Calculated properties

According to r2SCAN ΔSCF on r2SCAN+rVV10 geometries, a surface Ga atom (bonded to 4 O; 1.8 Å below the adsorbate-free surface's top heavy atom) beside reacted Si2Cl6 (split into Cl4Si2 (on O) and 2 × Cl (on Ga)) on adsorbate-free β-Ga2O3(010) (surface coverage 0.73 nm⁻²) (remark: its lab check passed, but had no case like this; the surface is metastable, as it has a lower form; its calibration, in a metal, may not carry over; other products may be lower) has a Ga 2p3/2 core-level binding energy (CLBE, from the surface's pre-adsorption vacuum level, aligned to one measured peak) of 1123.98 eV.
According to HSE06 ΔSCF on r2SCAN+rVV10 geometries, a surface Ga atom (bonded to 3 O, and to N of the adsorbate; 1.4 Å below the adsorbate-free surface's top heavy atom) beside the adsorbed product of the step O-H* + O-Zr(C5H5)(NMe2)2* → (O)2Zr(C5H5)(NMe2)* + HNMe2 (earlier: ZrCp(NMe2)3 binds at O-H and loses NMe2 as HNMe2) on a-InGaZnO4 (6.9 OH/nm²) (surface coverage 0.86 nm⁻²) (remark: its lab check passed, but had no case like this; one small patch, and a learned potential made the glass; the surface is metastable, as it has a lower form; its calibration, in a metal, may not carry over; the product may have lower forms) has a Ga 2p3/2 core-level binding energy (CLBE, from the surface's pre-adsorption vacuum level, aligned to one measured peak) of 1122.89 eV.
According to PBEsol ΔSCF on r2SCAN+rVV10 geometries, a surface Ga atom (bonded to 3 As, and to O of the adsorbate; 0.6 Å below the adsorbate-free surface's top heavy atom) beside intact adsorbed iPrOH on pristine In0.5Ga0.5As(110) (surface coverage 0.69 nm⁻²) (remark: its lab check passed, but had no case like this; the alloy is an ordered stand-in; its calibration, in a metal, may not carry over) has a Ga 2p3/2 core-level binding energy (CLBE, from the surface's pre-adsorption vacuum level, aligned to one measured peak) of 1121.72 eV.
According to PBEsol ΔSCF on r2SCAN+rVV10 geometries, a Ga atom (bonded to 3 C, and to N of the surface) of intact adsorbed GaMe3 on bare cubic TaN(100), distorted (coverage 0.65 per nm²) (remark: its lab check passed, but had no case like this; the thin slab distorts; the surface is metastable, as it has a lower form; the slab is probably too thin, so it may be 0.4 eV off; its calibration, in a metal, may not carry over) has a Ga 2p3/2 core-level binding energy relative to EF (calibrated against one experimental peak) of 1117.46 eV.
According to PBEsol ΔSCF on r2SCAN+rVV10 geometries, a Ga atom (bonded to 3 C, and to N of the surface) of intact adsorbed GaMe3 on (NH2 + H)/Si(100)-(2×1) (one pair per dimer, all NH2 on one side of the row) (surface coverage 0.85 nm⁻²) (remark: its lab check passed, but had no case like this; its calibration, in a metal, may not carry over) has a Ga 2p3/2 core-level binding energy (CLBE, from the surface's pre-adsorption vacuum level, aligned to one measured peak) of 1120.10 eV.
At the r2SCAN ΔSCF on r2SCAN+rVV10 geometries level, a surface Ga atom (bonded to 3 As, and to N of the adsorbate; 0.4 Å below the adsorbate-free surface's top heavy atom) beside intact adsorbed HNMe2 on pristine GaAs(110) (surface coverage 0.74 nm⁻²) (remark: its lab check passed, but had no case like this; its calibration, in a metal, may not carry over) shows a Ga 2p3/2 core-level binding energy (CLBE, from the surface's pre-adsorption vacuum level, aligned to one measured peak) of 1121.87 eV.